DFT results

Compound & Case & Theory & d(Al_ads–W_surf), shortest [Å] & Height of the precursor's Al relative to the undisturbed layer's topmost non-H atom [Å] & Bader charge of the adsorbate [e] \\
\hline
bare W(110) & isopropoxodimethylaluminium adsorbed on a full inhibitor layer of aniline (bound by aniline → C6H6N* + ½ H2; 2.7 per nm²), less one molecule per cell,, 1.48 nm² cell & r2SCAN+rVV10 & 2.76 & -0.2 & -0.10 \\